First-principles data

| crystal | space group | system | functional | remark | formation energy E_f [eV] |
|---|---|---|---|---|---|
| In2ScYN4 | Cmmm, orthorhombic | neutral scandium-on-yttrium antisite defect, 32-atom cell, from the pure elements | LDA | doubtful: it includes the strain energy of another functional's geometry | 0.03 |
| Zr4NbCN4 | R3m | neutral Zr vacancy (site 4 of 4), 30-atom cell, from the pure elements | r2SCAN | - | 4.99 |
| Ga4Ni3Sr3 | R3m, rhombohedral | neutral oxygen in an interstitial position, 30-atom cell, from the pure elements | PBEsol | - | -3.45 |
| Ni3PtGeSi3 | R3, rhombohedral | neutral germanium vacancy, 32-atom cell, from the pure elements | r2SCAN+SOC | doubtful: it includes the strain energy of another functional's geometry | -1.52 |
| Hg4CdSe3Te2 | Cm, monoclinic | neutral mercury vacancy (site 1 of 4), 30-atom cell, from the pure elements | MS0 | doubtful: it includes the strain energy of another functional's geometry | 2.01 |
| Al3AgZr12 | P4/mmm, tetragonal | neutral zirconium vacancy (site 2 of 5), 32-atom cell, from the pure elements | HSE06 | doubtful: it includes the strain energy of another functional's geometry | 2.00 |
| AuAlS2 | R-3m | neutral Ar interstitial, 64-atom cell, from the pure elements | r2SCAN+SOC | doubtful: it includes the strain energy of another functional's geometry | 2.65 |
| Ba3CaGa3 | P63/mmc | neutral Ga interstitial, 42-atom cell, from the pure elements | PBEsol | - | 0.63 |
| Cu3Au8 | C2/m, monoclinic | neutral hydrogen in an interstitial position, 33-atom cell, Cu-rich | PBEsol | - | 0.50 |
| NbLi5O5 | C2/c, monoclinic | neutral lithium-on-niobium antisite defect, 44-atom cell, from the pure elements | PBEsol | - | 12.17 |
| GaCoFe | I4mm, tetragonal | neutral iron vacancy, 27-atom cell, from the pure elements | PBEsol | - | 0.92 |
| Ru3HfSc2 | P-3m1, trigonal | neutral ruthenium-on-hafnium antisite defect, 36-atom cell, from the pure elements | PET-MAD-S 1.6 (machine-learned potential) | - | 2.60 |
| Sc8As3PTe3 | R-3m, rhombohedral | neutral scandium vacancy (5-fold site), 30-atom cell, from the pure elements | HSE06 | doubtful: it includes the strain energy of another functional's geometry | 2.10 |
| AlGa3P3Sb | R3m, rhombohedral | neutral phosphorus vacancy (next to 4 Ga), 32-atom cell, from the pure elements | BLYP | doubtful: it includes the strain energy of another functional's geometry | 1.12 |
| PuPt2 | Fd-3m | neutral Pu vacancy, 24-atom cell, Pt-rich | PBEsol | - | 0.21 |
| In3PAs2 | P21, monoclinic | neutral arsenic vacancy (site 1 of 2), 24-atom cell, from the pure elements | HSE06 | doubtful: it includes the strain energy of another functional's geometry | 2.88 |
| Al3Co4Fe | P4/mmm, tetragonal | neutral iron vacancy, 32-atom cell, from the pure elements | LDA | doubtful: it includes the strain energy of another functional's geometry | 2.41 |
| Zn4Y3Sr | P4/mmm, tetragonal | neutral strontium vacancy, 32-atom cell, from the pure elements | PET-OMAD-S (machine-learned potential) | - | 1.74 |
| ZnCa3 | Cmcm, orthorhombic | neutral boron in an interstitial position, 24-atom cell, Ca-rich | AM05 | doubtful: it includes the strain energy of another functional's geometry | 1.11 |
| Ga5Ag2Mg | Pbam, orthorhombic | neutral silver vacancy, 32-atom cell, from the pure elements | PBEsol | - | 0.01 |
| Ru2RhCoAl4 | R-3m | neutral Co vacancy, 32-atom cell, from the pure elements | PET-OMat-S (machine-learned potential) | - | 1.71 |
| In8PAs6Sb | Fmm2, orthorhombic | neutral antimony-on-arsenic antisite defect (site 2 of 2), 32-atom cell, from the pure elements | PET-MAD-S 1.6 (machine-learned potential) | - | 0.45 |
| Cd5MgSTe5 | P3m1, trigonal | neutral tellurium vacancy (site 4 of 5), 36-atom cell, from the pure elements | MACE-MPA-0 (machine-learned potential) | - | 2.55 |
| Sc2NiIn8 | P4/mmm | neutral Sc vacancy, 33-atom cell, from the pure elements | PET-MAD-S 1.6 (machine-learned potential) | - | 1.51 |